When an N vacancy with added H near the interface of Si$_{3}$N$_{4}$ on the polar faces of GaN (1.4 Å from the Si$_{3}$N$_{4}$/Ga-face GaN(0001) interface (interface 1), on the GaN side) is calculated with HSE06 (remark: one site in one model; the defect moves or rebonds away from this site; the passivant doesn't stay bonded at the defect; its depth differs with its charge; not checked against measurements), the dissociation energy to interstitial H 4.9 Å inside the GaN, Fermi level at the bottom of the GaN conduction band is 1.74 eV.